Calculated properties

| crystal | case | theory | remark | solute segregation energy, referenced to a substitutional site in bulk Ru (negative values favour segregation) [eV] |
|---|---|---|---|---|
| Nb-doped Σ13 (31-40)[0001] symmetric tilt grain boundary in hcp Ru | solute on the Ru site 2.5 Å away from the interface plane, boundary area of 0.83 nm² per solute atom | DFT-r2SCAN | this method missed its lab check | -0.56 |
| Re at the coincidence interface of Ru(0001) with bcc Ta(110) | substitution at the Ru site under greatest compression, one solute per 0.76 nm², 6:5 surface-cell ratio, relative rotation 19.5°, Ta under 0.2% and -1.8% strain | DFT-r2SCAN | not checked against measurements; an idealized interface, with no sites tried inside the Ta | 0.02 |